Relaxed structures from a DFT study of interstitial H near the interface of ZrO2/SiO2 on Si(001)

They can include metastable forms and reference structures, such as a clean host or a free molecule. Learned potentials proposed many of the starting structures, and made any amorphous part.

A periodic cell (H5O130Si122Zr33, charge +1), relaxed in HSE06:
290
Lattice="10.8885 0 0 0 10.8885 0 1.0815 -0.3679 38.1182" pbc="T T T"
O 2.869 2.726 0.175
O 8.335 8.114 0.237
Si 4.04 3.855 0.329
Si 9.47 9.274 0.311
Si 2.013 7.057 0.42
Si 1.61 1.73 0.452
Si 7.215 6.979 0.539
Si 4.113 9.387 0.452
Si 7.52 1.805 0.609
Si 9.189 3.577 0.649
Si 2.842 0.054 1.646
Si 0.254 8.157 1.582
Si 8.491 0.025 1.75
Si 5.684 2.786 1.689
Si 8.322 5.39 1.832
Si 3.038 5.466 1.754
Si 5.644 8.2 1.776
Si 0.117 2.766 1.881
Si 4.284 1.382 3.006
Si 9.799 6.8 3.028
Si 1.544 9.539 3.03
Si 1.572 4.161 3.099
Si 7.044 9.578 3.078
Si 9.798 1.299 3.22
Si 6.939 4.11 3.187
Si 4.357 6.806 3.158
Si 5.643 0.035 4.409
Si 2.942 2.745 4.4
Si 2.928 8.196 4.408
Si 8.418 8.173 4.394
Si 0.272 -0.045 4.519
Si 8.365 2.714 4.459
Si 0.229 5.496 4.465
Si 5.661 5.472 4.561
Si 1.622 1.379 5.81
Si 6.997 1.373 5.799
Si 4.267 4.086 5.823
Si 9.748 4.099 5.793
Si 7.074 6.843 5.827
Si 1.584 6.854 5.801
Si 4.3 9.55 5.784
Si 9.751 9.505 5.816
Si 8.38 0.01 7.125
Si 0.23 2.738 7.146
Si 2.929 5.483 7.147
Si 2.968 0.025 7.178
Si 5.654 2.736 7.156
Si 8.411 5.458 7.181
Si 0.224 8.168 7.18
Si 5.678 8.2 7.153
Si 4.333 1.383 8.541
Si 9.734 1.372 8.488
Si 1.581 4.125 8.497
Si 7.016 4.091 8.511
Si 4.31 6.82 8.505
Si 1.589 9.537 8.516
Si 7.046 9.559 8.509
Si 9.764 6.817 8.551
Si 11.075 -0.008 9.838
Si 2.972 2.797 9.84
Si 5.714 0.025 9.881
Si 8.366 2.718 9.862
Si 5.666 5.458 9.868
Si 11.128 5.455 9.89
Si 2.97 8.19 9.874
Si 8.387 8.196 9.879
Si 1.583 1.394 11.076
Si 9.713 4.1 11.191
Si 1.608 6.829 11.234
Si 7.005 6.84 11.216
Si 4.379 9.536 11.219
Si 7.045 1.364 11.291
Si 4.332 4.118 11.274
Si 9.725 9.552 11.271
Si 2.996 0.105 12.4
Si 11.082 2.67 12.433
Si 8.377 5.501 12.546
Si 5.691 2.739 12.646
Si 2.993 5.524 12.621
Si 11.127 8.19 12.579
Si 8.347 -0.03 12.701
Si 5.702 8.173 12.659
Si 1.549 4.053 13.715
Si 1.699 9.619 13.731
Si 4.299 1.331 13.936
Si 9.802 1.341 13.924
Si 9.745 6.844 13.94
Si 7.049 4.154 13.96
Si 4.286 6.899 14.094
Si 7.024 9.489 14.164
Si 0.579 0.196 15.136
Si 2.634 2.524 15.071
Si 8.74 3.022 15.133
Si 10.953 5.207 15.059
Si 3.31 8.784 15.204
Si 5.115 10.412 15.23
Si 5.915 5.728 15.329
Si 8.248 7.861 15.485
O 1.583 1.393 15.613
O 9.855 4.113 15.661
O 7.074 6.774 15.799
H 0.833 5.829 16.16
O 3.054 3.333 16.424
O 8.094 2.315 16.461
O 11.197 10.24 16.524
H 5.38 -0.058 16.638
O 2.525 8.681 16.677
O 5.31 5.201 16.753
O 8.9 8.12 16.992
Si 1.292 9.369 17.486
Si 7.936 2.692 18.006
Si 2.576 3.415 17.957
O 10.021 5.949 18.037
O 1.088 4.08 18.087
O 6.467 3.347 18.235
Si 5.367 4.543 18.205
Si 9.813 7.541 18.204
O 11.261 8.244 18.189
O 9.257 3.506 18.478
O 2.525 1.943 18.591
O 3.846 4.171 18.662
Si 10.515 4.536 18.655
O 1.918 10.285 18.664
O 7.84 1.328 18.859
O 5.964 5.527 19.358
Si 1.936 0.77 19.499
O 9.124 7.808 19.685
O 11.291 1.19 19.917
O 6.726 10.101 19.982
Si 7.59 0.548 20.213
O 10.715 4.719 20.245
O 2.817 0.615 20.837
O 9.013 0.288 20.936
Si 6.384 5.16 20.881
Si 10.409 1.044 21.24
H 6.178 2.134 21.168
O 7.832 4.542 21.21
Si 9.291 7.996 21.286
Zr 6.072 8.734 21.256
O 6.855 1.483 21.396
O 5.275 4.102 21.499
O 6.324 6.618 21.593
O 3.342 5.825 21.724
O 10.386 9.015 21.756
Zr 9.78 4.502 21.899
O 4.217 8.31 22.005
O 7.899 8.483 22.034
O 10.075 2.439 22.057
O 9.413 6.591 22.133
O 2.755 3.26 22.213
O 1.643 7.807 22.199
Si 3.881 4.396 22.268
Si 3.08 7.234 22.446
O 11.254 0.369 22.451
Zr 2.928 1.141 22.733
O 5.816 10.083 22.66
O 4.797 1.66 23.169
Zr 0.769 9.283 23.237
O 11.303 4.871 23.261
Zr 7.613 6.624 23.387
O 2.712 10.067 23.462
Zr 6.49 0.893 23.653
O 1.548 1.963 23.936
O 3.879 4.606 23.919
O 6.454 5.046 23.934
O 8.854 4.886 24.017
O 8.315 1.979 24.087
O 3.377 7.224 24.107
Zr 4.542 9.173 24.125
Zr 10.421 1.637 24.155
O 5.936 7.619 24.191
Zr 1.873 3.925 24.325
O 11.468 7.884 24.738
O 10.64 -0.197 24.866
Zr 10.407 6.054 24.855
O 8.723 7.437 24.872
Zr 7.449 3.661 25.126
Zr 5.03 5.982 25.128
O 6.087 10.285 25.078
O 10.934 3.195 25.417
O 3.623 0.763 25.495
O 6.279 1.899 25.463
O 1.377 5.584 25.582
O 3.67 8.89 26.01
O 2.659 3.213 26.107
O 5.564 4.185 26.108
Zr 2.133 7.414 26.122
Zr 4.489 2.391 26.4
O 6.705 6.302 26.484
O 8.555 9.745 26.646
O 9.781 6.037 26.739
O 3.74 6.162 26.664
Zr 8.302 7.568 26.908
Zr 10.463 10.477 26.943
O 7.943 3.719 27.032
O 1.232 9.179 27.005
Zr 2.996 10.538 27.012
Zr 6.709 10.562 26.986
O 1.41 0.856 27.105
O 9.883 1.516 27.133
Zr 0.903 2.791 27.31
O 4.814 0.688 27.658
O 6.449 8.778 27.783
Zr 6.475 4.872 28.02
O 1.835 6.938 28.192
O 9.925 7.955 28.212
O 7.315 1.077 28.312
O 4.993 3.285 28.343
O 10.361 3.958 28.369
O 2.275 3.792 28.518
Zr 8.865 2.505 28.568
Zr 3.225 5.572 28.662
O 7.995 6.152 28.691
Zr 9.929 5.903 28.953
O 5.164 6.268 29.021
O 2.771 9.688 29.028
O 10.576 10.384 29.039
Zr 11.676 8.574 29.154
Zr 5.672 1.689 29.489
O 0.874 1.931 29.586
O 7.272 3.448 29.587
Zr 5.751 8.225 29.631
O 5.443 10.448 29.967
O 3.731 1.48 30.078
O 11.061 6.985 30.292
Zr 2.359 2.962 30.42
O 9.22 1.877 30.454
O 2.908 5.122 30.552
O 7.361 8.157 30.612
Zr 3.561 10.33 30.701
Zr 10.872 0.521 30.79
O 9.549 4.671 30.955
O 4.373 8.421 31.071
O 0.916 9.405 31.062
O 5.839 2.512 31.467
Zr 7.915 3.279 31.61
O 1.949 0.889 31.808
O 1.067 3.723 31.871
Si 10.584 4.526 32.18
Si 7.712 8.421 32.171
O 3.516 3.407 32.269
O 7.066 4.969 32.285
O 9.182 7.883 32.41
Zr 11.172 7.915 32.369
O 9.877 0.122 32.486
O 2.413 7.235 32.491
O 7.471 9.977 32.499
Si 4.828 2.616 32.745
Zr 2.523 5.207 32.688
O 7.82 1.732 32.819
O 11.233 5.853 32.812
O 3.205 9.861 32.88
O 6.517 7.619 33.008
Si 8.403 0.269 33.134
O 4.254 1.141 33.115
Si 2.748 0.5 33.194
O 4.743 5.974 33.193
Zr 4.066 7.98 33.221
O 9.785 3.618 33.291
Si 6.388 5.962 33.333
O 5.434 3.331 34.072
O 11.183 8.739 34.159
O 1.926 0.788 34.516
O 2.427 5.237 34.633
O 8.242 0.085 34.747
O 7.207 5.84 34.729
Si 9.998 3.446 34.954
O 3.408 7.634 35.047
O 11.519 2.886 35.292
O 3.487 2.543 35.539
O 8.8 2.51 35.451
O 9.645 4.916 35.511
O 9.26 7.47 35.457
Si 5.111 2.804 35.602
Si 10.744 8.155 35.596
O 6.205 1.585 35.731
Si 1.962 1.95 35.661
Si 8.497 6.063 35.706
Si 2.43 6.472 35.678
Si 7.815 1.258 35.777
O 11.818 7.002 35.944
O 5.438 3.807 36.84
O 10.802 9.233 36.829
O 1.883 1.252 37.116
O 2.86 5.901 37.128
O 7.872 6.004 37.196
O 8.167 0.802 37.27
H 10.738 3.623 37.43
H 5.839 9.587 37.355
O 4.111 7.886 38.095

A periodic cell (H5O130Si122Zr33, net moment 1 μB), relaxed in HSE06:
290
Lattice="10.8885 0 0 0 10.8885 0 1.0815 -0.3679 38.1182" pbc="T T T"
O 2.868 2.722 0.181
O 8.33 8.112 0.242
Si 4.044 3.847 0.307
Si 9.473 9.264 0.294
Si 1.608 1.724 0.439
Si 2.015 7.049 0.394
Si 4.113 9.387 0.449
Si 7.212 6.971 0.522
Si 7.52 1.795 0.596
Si 9.187 3.571 0.643
Si 2.838 0.05 1.643
Si 0.255 8.144 1.567
Si 8.493 0.016 1.738
Si 5.683 2.778 1.678
Si 3.038 5.459 1.736
Si 8.316 5.383 1.824
Si 5.643 8.192 1.769
Si 0.115 2.757 1.875
Si 4.282 1.378 3.001
Si 9.795 6.793 3.019
Si 1.539 9.53 3.022
Si 1.571 4.156 3.088
Si 4.351 6.799 3.149
Si 7.043 9.572 3.07
Si 9.794 1.291 3.214
Si 6.934 4.103 3.181
Si 5.64 0.027 4.404
Si 2.939 2.74 4.396
Si 2.923 8.188 4.404
Si 8.415 8.166 4.389
Si 8.36 2.706 4.456
Si 0.225 5.488 4.458
Si 0.266 10.835 4.515
Si 5.653 5.466 4.556
Si 1.616 1.373 5.806
Si 6.991 1.365 5.799
Si 4.26 4.081 5.823
Si 9.743 4.092 5.79
Si 1.577 6.846 5.799
Si 7.067 6.837 5.823
Si 4.294 9.543 5.781
Si 9.744 9.498 5.816
Si 8.371 0.001 7.129
Si 0.223 2.73 7.147
Si 2.961 0.019 7.176
Si 5.648 2.731 7.157
Si 2.919 5.475 7.151
Si 8.404 5.45 7.179
Si 0.216 8.16 7.181
Si 5.671 8.193 7.153
Si 4.323 1.381 8.541
Si 9.726 1.365 8.491
Si 1.569 4.118 8.505
Si 7.011 4.085 8.515
Si 4.303 6.813 8.507
Si 1.58 9.531 8.516
Si 7.036 9.552 8.517
Si 9.754 6.81 8.553
Si 11.067 -0.015 9.842
Si 2.963 2.79 9.849
Si 5.702 0.026 9.885
Si 8.36 2.711 9.871
Si 5.657 5.45 9.873
Si 11.109 5.446 9.901
Si 2.961 8.183 9.875
Si 8.376 8.184 9.887
Si 1.572 1.387 11.085
Si 9.698 4.09 11.215
Si 1.596 6.822 11.236
Si 6.995 6.825 11.229
Si 4.364 9.538 11.218
Si 7.034 1.363 11.301
Si 4.324 4.112 11.284
Si 9.715 9.544 11.276
Si 2.977 0.094 12.414
Si 11.081 2.664 12.453
Si 2.98 5.521 12.625
Si 8.347 5.477 12.578
Si 11.117 8.181 12.586
Si 8.337 -0.036 12.705
Si 5.681 2.736 12.667
Si 5.69 8.181 12.65
Si 1.553 4.046 13.74
Si 1.676 9.613 13.752
Si 4.285 1.32 13.945
Si 9.791 1.331 13.933
Si 9.735 6.831 13.94
Si 7.013 4.143 14.023
Si 4.265 6.923 14.077
Si 7.013 9.483 14.165
Si 2.635 2.513 15.105
Si 10.945 5.199 15.069
Si 0.559 0.186 15.166
Si 8.731 2.995 15.165
Si 3.289 8.789 15.229
Si 5.106 10.405 15.24
Si 5.862 5.769 15.347
Si 8.247 7.855 15.482
O 1.565 1.389 15.61
O 9.846 4.102 15.656
O 7.07 6.771 15.784
H 0.833 5.827 16.16
O 8.155 2.25 16.501
O 3.066 3.269 16.476
H 5.381 -0.056 16.642
O 11.201 10.254 16.565
O 2.507 8.688 16.698
O 5.149 5.391 16.765
O 8.915 8.118 16.968
Si 1.293 9.383 17.541
Si 7.893 2.769 18.001
Si 2.576 3.392 18.012
O 6.485 3.557 18
O 10.044 5.945 17.992
O 1.08 4.05 18.085
Si 5.321 4.665 18.188
Si 9.801 7.531 18.207
O 11.241 8.26 18.218
O 9.247 3.519 18.49
O 2.539 1.949 18.707
O 3.837 4.196 18.676
Si 10.516 4.544 18.66
O 1.95 10.293 18.703
O 7.568 1.509 18.943
O 5.927 5.594 19.366
Si 1.946 0.753 19.598
O 9.053 7.747 19.649
O 11.282 1.13 19.952
O 10.723 4.763 20.236
O 6.53 10.278 20.158
Si 7.423 0.708 20.304
O 8.904 0.389 20.837
Si 6.394 5.286 20.885
O 2.785 0.599 20.961
Si 10.321 1.048 21.225
O 7.839 4.619 21.162
Si 9.277 8 21.245
H 6.353 2.511 21.384
O 6.74 1.629 21.531
O 5.348 4.16 21.527
O 10.471 8.969 21.536
O 6.343 6.724 21.611
Zr 6.018 8.992 21.557
O 3.376 5.82 21.784
Zr 9.775 4.524 21.894
O 10.086 2.477 22.001
O 9.427 6.617 22.148
O 7.958 8.543 22.065
O 4.166 8.337 22.169
O 2.928 3.171 22.256
Si 3.951 4.4 22.316
O 1.588 7.68 22.292
O 10.951 0.277 22.491
Si 3.064 7.214 22.535
O 5.032 10.593 22.722
Zr 3.201 1.02 22.85
O 11.329 4.824 23.241
Zr 0.662 9.216 23.213
Zr 7.611 6.685 23.383
O 2.486 10 23.465
Zr 6.538 0.838 23.715
O 1.597 1.833 23.816
O 4.918 2.056 23.787
O 6.49 5.072 23.946
O 8.362 1.99 24.027
O 3.874 4.637 23.959
O 8.876 4.877 24.012
Zr 10.438 1.555 24.109
O 5.912 7.673 24.146
O 3.347 7.213 24.21
Zr 1.88 3.825 24.26
Zr 4.37 9.255 24.27
O 11.456 7.829 24.792
Zr 10.436 6.019 24.853
O 8.735 7.446 24.891
O 10.625 10.632 24.892
O 6.204 10.154 24.988
Zr 7.511 3.634 25.112
Zr 5.062 5.99 25.113
O 3.715 0.351 25.235
O 11.002 3.107 25.373
O 1.387 5.482 25.588
O 6.601 1.649 25.682
Zr 4.548 2.232 25.891
O 2.715 3.03 26.017
O 5.619 4.036 26.046
Zr 2.138 7.315 26.154
O 3.692 8.786 26.173
O 6.701 6.296 26.475
O 3.774 6.043 26.656
O 9.791 6.012 26.731
O 8.585 9.768 26.651
Zr 6.789 -0.236 26.905
Zr 8.308 7.588 26.898
Zr 10.508 10.424 26.939
O 1.46 0.799 27.026
O 7.999 3.747 27.017
O 1.273 9.136 27.034
Zr 3.015 10.484 27.064
O 9.927 1.475 27.159
Zr 0.938 2.744 27.276
O 4.729 0.872 27.505
O 6.48 8.826 27.72
Zr 6.509 4.903 28.01
O 1.906 6.879 28.214
O 9.977 7.955 28.158
O 7.278 1.117 28.339
O 10.389 3.93 28.345
Zr 8.89 2.493 28.543
O 2.255 3.768 28.47
O 4.926 3.63 28.552
Zr 3.363 5.475 28.643
O 8.032 6.176 28.684
Zr 9.961 5.882 28.899
O 5.218 6.369 29.008
O 2.79 9.697 29.041
O 10.617 10.349 29.04
Zr 0.834 8.528 29.145
Zr 5.611 1.867 29.366
O 0.892 1.888 29.546
O 7.301 3.46 29.557
Zr 5.787 8.308 29.561
O 5.417 10.488 29.837
O 3.734 1.511 30.054
O 11.052 6.964 30.278
O 9.244 1.868 30.44
Zr 2.349 2.965 30.376
O 2.896 5.098 30.534
O 7.394 8.218 30.565
Zr 3.621 10.36 30.694
Zr 10.888 0.494 30.766
O 9.556 4.642 30.946
O 4.438 8.477 31.079
O 0.922 9.373 31.06
O 5.851 2.507 31.426
Zr 7.924 3.252 31.571
O 1.956 0.873 31.791
O 1.071 3.696 31.859
Si 7.719 8.425 32.132
O 3.522 3.395 32.248
Si 10.592 4.505 32.165
O 7.088 4.942 32.277
Zr 11.171 7.895 32.338
O 2.43 7.22 32.448
O 9.183 7.878 32.397
O 9.88 0.102 32.469
O 7.464 9.969 32.508
Zr 2.53 5.191 32.649
Si 4.839 2.604 32.7
O 7.827 1.725 32.816
O 11.244 5.833 32.795
O 3.212 9.851 32.886
O 6.532 7.6 32.959
Si 8.412 0.26 33.117
O 4.263 1.127 33.073
Si 2.752 0.489 33.174
O 4.76 5.959 33.169
Zr 4.082 7.97 33.166
O 9.804 3.605 33.294
Si 6.404 5.952 33.299
O 5.441 3.306 34.045
O 11.197 8.72 34.142
O 1.936 0.791 34.5
O 2.438 5.228 34.609
O 8.267 0.08 34.739
O 7.215 5.843 34.709
Si 10.01 3.442 34.945
O 3.425 7.63 35.018
O 11.529 2.883 35.302
O 3.501 2.529 35.538
O 8.817 2.507 35.462
O 9.65 4.908 35.513
O 9.274 7.461 35.457
Si 1.973 1.945 35.646
Si 5.124 2.79 35.572
Si 2.452 6.469 35.642
Si 10.763 8.141 35.575
O 6.22 1.576 35.72
Si 8.502 6.058 35.686
Si 7.83 1.25 35.761
O 11.839 6.996 35.941
O 5.445 3.789 36.823
O 10.81 9.219 36.818
O 1.891 1.244 37.106
O 2.883 5.899 37.102
O 7.872 6.002 37.181
O 8.169 0.792 37.262
H 10.746 3.622 37.43
H 5.843 9.591 37.358
O 4.11 7.889 38.095

A periodic cell (H5O130Si122Zr33, charge -1), relaxed in HSE06:
290
Lattice="10.8885 0 0 0 10.8885 0 1.0815 -0.3679 38.1182" pbc="T T T"
O 2.859 2.717 0.207
Si 4.036 3.842 0.307
O 8.319 8.108 0.266
Si 9.465 9.257 0.294
Si 1.599 1.716 0.447
Si 2.006 7.039 0.386
Si 7.202 6.963 0.527
Si 4.105 9.381 0.45
Si 7.513 1.788 0.59
Si 9.181 3.566 0.645
Si 2.832 0.044 1.647
Si 0.248 8.136 1.565
Si 8.487 0.012 1.738
Si 5.678 2.773 1.677
Si 3.031 5.455 1.735
Si 8.309 5.376 1.828
Si 5.634 8.187 1.772
Si 0.105 2.751 1.881
Si 4.276 1.373 3
Si 9.789 6.788 3.019
Si 1.531 9.522 3.021
Si 1.564 4.153 3.087
Si 4.34 6.794 3.149
Si 7.036 9.568 3.069
Si 9.784 1.286 3.217
Si 6.926 4.095 3.183
Si 5.633 0.023 4.404
Si 2.931 2.736 4.393
Si 2.914 8.184 4.405
Si 8.407 8.162 4.387
Si 8.351 2.701 4.458
Si 0.218 5.484 4.458
Si 0.259 10.829 4.513
Si 5.645 5.461 4.554
Si 1.608 1.37 5.803
Si 6.983 1.36 5.8
Si 4.25 4.078 5.821
Si 9.735 4.088 5.79
Si 1.569 6.842 5.799
Si 7.059 6.833 5.82
Si 4.287 9.539 5.779
Si 9.736 9.494 5.813
Si 8.365 -0.004 7.128
Si 0.216 2.726 7.145
Si 2.912 5.472 7.15
Si 2.953 0.017 7.173
Si 5.637 2.727 7.153
Si 8.395 5.447 7.177
Si 0.208 8.157 7.178
Si 5.664 8.189 7.151
Si 4.315 1.377 8.538
Si 9.717 1.363 8.49
Si 1.562 4.116 8.502
Si 6.998 4.083 8.509
Si 4.296 6.811 8.507
Si 9.745 6.807 8.55
Si 1.572 9.529 8.511
Si 7.03 9.546 8.515
Si 11.057 -0.02 9.838
Si 2.957 2.789 9.844
Si 5.697 0.023 9.879
Si 8.346 2.711 9.863
Si 5.651 5.448 9.873
Si 11.101 5.444 9.895
Si 2.954 8.185 9.87
Si 8.368 8.177 9.888
Si 1.562 1.386 11.076
Si 9.68 4.094 11.203
Si 1.587 6.824 11.227
Si 6.99 6.819 11.235
Si 4.362 9.536 11.213
Si 7.025 1.361 11.298
Si 4.317 4.109 11.282
Si 9.705 9.54 11.274
Si 2.977 0.101 12.4
Si 11.054 2.661 12.429
Si 2.97 5.522 12.613
Si 8.343 5.473 12.59
Si 11.109 8.178 12.583
Si 8.327 -0.038 12.703
Si 5.677 2.735 12.667
Si 5.685 8.179 12.651
Si 1.52 4.051 13.699
Si 1.678 9.617 13.727
Si 4.275 1.325 13.943
Si 9.779 1.334 13.924
Si 7.015 4.127 14.034
Si 9.731 6.833 13.951
Si 4.262 6.911 14.07
Si 7.007 9.483 14.17
Si 0.56 0.193 15.136
Si 2.61 2.539 15.066
Si 10.934 5.189 15.072
Si 8.722 2.971 15.198
Si 3.281 8.78 15.205
Si 5.093 10.406 15.236
Si 5.862 5.757 15.344
Si 8.246 7.859 15.501
O 1.561 1.399 15.586
O 9.837 4.092 15.65
O 7.063 6.775 15.756
H 0.828 5.805 16.164
O 3.006 3.398 16.381
O 8.174 2.206 16.524
O 11.181 10.232 16.509
H 5.364 -0.061 16.639
O 2.484 8.662 16.657
O 5.172 5.376 16.76
O 8.891 8.104 16.994
Si 1.272 9.37 17.498
Si 2.569 3.431 17.943
Si 7.888 2.709 18.043
O 6.473 3.495 17.958
O 10.023 5.947 18.037
O 1.068 4.058 18.096
Si 5.339 4.624 18.179
Si 9.789 7.535 18.243
O 11.234 8.254 18.191
O 2.603 1.923 18.477
O 9.237 3.509 18.48
O 3.831 4.2 18.63
O 1.927 10.301 18.629
Si 10.497 4.532 18.693
O 7.581 1.469 18.991
O 5.96 5.545 19.346
Si 2.034 0.795 19.464
O 9.084 7.815 19.69
O 11.438 1.3 19.906
O 6.703 10.101 20.02
Si 7.58 0.551 20.318
O 10.703 4.735 20.264
O 9.166 0.256 20.589
O 2.968 0.615 20.75
Si 6.382 5.206 20.885
Si 10.446 1.048 21.143
O 7.829 4.546 21.133
Si 9.217 8.032 21.305
Zr 5.956 8.846 21.364
O 5.265 4.186 21.499
O 6.374 6.674 21.568
O 7.065 1.262 21.658
O 3.223 5.784 21.733
O 4.101 8.223 21.668
O 10.355 9.007 21.749
Zr 9.711 4.482 21.909
O 10.055 2.412 21.986
O 9.346 6.609 22.122
O 7.861 8.581 22.081
O 2.818 3.192 22.162
Si 3.864 4.4 22.245
O 1.562 7.731 22.234
O 11.248 0.337 22.371
Si 3.05 7.245 22.394
Zr 3.014 1.07 22.681
O 5.424 10.249 22.665
O 11.287 4.81 23.244
Zr 0.747 9.243 23.234
Zr 7.577 6.728 23.401
O 2.66 10.007 23.36
H 6.507 2.897 23.536
Zr 6.585 0.994 23.57
O 4.635 1.737 23.706
O 1.643 1.875 23.868
O 3.853 4.608 23.9
O 6.469 5.153 23.933
O 8.856 4.874 23.986
Zr 10.482 1.549 24.078
O 3.405 7.286 24.058
O 5.898 7.703 24.135
O 8.507 1.861 24.208
Zr 1.873 3.864 24.279
Zr 4.467 9.331 24.34
Zr 10.418 6.033 24.829
O 11.487 7.841 24.786
O 10.735 10.617 24.847
O 8.746 7.458 24.89
Zr 7.467 3.614 25.022
O 6.237 10.218 25.004
Zr 5.023 5.992 25.07
O 3.721 0.207 25.401
O 11.009 3.084 25.383
O 1.371 5.493 25.564
O 6.539 1.688 25.674
Zr 4.517 2.164 25.821
O 2.71 3.042 26.028
O 5.568 4.042 26
Zr 2.14 7.315 26.165
O 3.715 8.706 26.217
O 6.667 6.331 26.46
O 3.734 6.007 26.625
O 8.643 9.764 26.621
O 9.778 6 26.709
Zr 6.867 -0.196 26.846
Zr 8.3 7.589 26.894
Zr 10.553 10.431 26.921
O 7.932 3.708 27.04
O 1.497 0.779 27.076
O 1.29 9.12 27.063
O 9.95 1.457 27.183
Zr 3.046 10.431 27.15
Zr 0.948 2.724 27.272
O 4.707 0.948 27.546
O 6.525 8.875 27.72
Zr 6.5 4.895 27.945
O 1.88 6.852 28.209
O 9.971 7.924 28.166
O 7.27 1.123 28.345
O 10.383 3.925 28.34
Zr 8.861 2.506 28.511
O 2.238 3.76 28.486
O 4.904 3.696 28.585
Zr 3.373 5.464 28.637
O 8.02 6.164 28.66
Zr 9.949 5.867 28.88
O 5.185 6.424 28.986
O 10.618 10.327 29.027
O 2.789 9.624 29.127
Zr 11.706 8.504 29.161
Zr 5.589 1.888 29.327
Zr 5.79 8.327 29.538
O 0.883 1.875 29.569
O 7.274 3.452 29.569
O 5.406 10.485 29.832
O 3.725 1.507 30.079
O 11.033 6.939 30.293
O 9.222 1.858 30.433
Zr 2.339 2.957 30.375
O 2.888 5.099 30.541
O 7.387 8.2 30.57
Zr 3.643 10.36 30.73
Zr 10.856 0.486 30.752
O 9.535 4.622 30.963
O 4.487 8.49 31.129
O 11.746 9.355 31.077
O 5.832 2.494 31.432
Zr 7.901 3.231 31.548
O 1.932 0.849 31.809
O 1.06 3.691 31.863
Si 7.699 8.414 32.135
Si 10.577 4.489 32.173
O 3.504 3.387 32.264
O 7.084 4.925 32.294
Zr 11.143 7.876 32.334
O 2.42 7.214 32.447
O 9.16 7.868 32.422
O 9.863 0.099 32.478
O 7.444 9.959 32.515
Zr 2.512 5.185 32.634
Si 4.821 2.591 32.699
O 7.807 1.72 32.832
O 11.227 5.818 32.808
O 3.198 9.836 32.917
O 6.525 7.587 32.978
Si 8.394 0.254 33.114
O 4.239 1.117 33.088
Si 2.727 0.472 33.185
O 4.753 5.944 33.183
Zr 4.08 7.955 33.157
O 9.811 3.587 33.317
Si 6.396 5.938 33.304
O 5.424 3.288 34.051
O 11.189 8.704 34.152
O 1.921 0.779 34.521
O 2.423 5.217 34.61
O 8.251 0.069 34.743
O 7.203 5.829 34.725
Si 10.003 3.431 34.955
O 3.419 7.622 35.032
O 11.52 2.874 35.336
O 8.813 2.495 35.487
O 9.639 4.893 35.537
O 9.268 7.447 35.481
O 3.491 2.515 35.568
Si 5.112 2.779 35.573
Si 2.447 6.459 35.634
Si 10.759 8.125 35.578
O 6.21 1.569 35.741
Si 1.962 1.934 35.658
Si 8.491 6.043 35.691
Si 7.821 1.24 35.76
O 11.836 6.987 35.968
O 5.433 3.78 36.829
O 10.798 9.209 36.825
O 1.881 1.232 37.123
O 2.88 5.885 37.103
O 7.86 5.993 37.193
O 8.157 0.775 37.267
H 10.752 3.629 37.442
H 5.836 9.586 37.361
O 4.101 7.884 38.105
